Computed values

- cubic Ti₃Sn (space group Pm3̄m, no. 221), Bi on the Sn site (Bi_{Sn}), sublattice concentration 1/8: vdW-DF2 substitution energy 0.76 eV
- monoclinic Y₃Cu₂Ga₇ (space group C2/m, no. 12), Al on the Ga site (Al_{Ga}) (7-fold site), sublattice concentration 1/21: MACE-MPA-0 (machine-learned potential) substitution energy -0.06 eV
- rhombohedral YB (space group R3̄m, no. 166), Cl on the B site (Cl_{B}), sublattice concentration 1/14: SCAN+rVV10 (remark: doubtful: it includes the strain energy of another functional's geometry) substitution energy 0.61 eV
- Ni6PtGe4 (space group P3m1), Sb substituting for Ge (site 1 of 4), 1 in 12: HSE06 substitution energy -0.35 eV
- Cr3Si-type Nb₃Al, Ti on the Nb site (Ti_{Nb}), sublattice concentration 1/24: BEEF-vdW (remark: doubtful: it includes the strain energy of another functional's geometry) substitution energy -0.08 eV
- cubic Co₄InSe₈ (space group F4̄3m, no. 216), Sn on the In site (Sn_{In}), sublattice concentration 1/4: PET-OMAD-S (machine-learned potential) substitution energy 0.32 eV
- tetragonal PbTiO₃, Pt on the Ti site (Pt_{Ti}), sublattice concentration 1/6: r²SCAN substitution energy 8.88 eV
- rock-salt ScSe (space group Fm-3m), Te substituting for Se, 1 in 16: optB88-vdW (remark: doubtful: it includes the strain energy of another functional's geometry) substitution energy 1.31 eV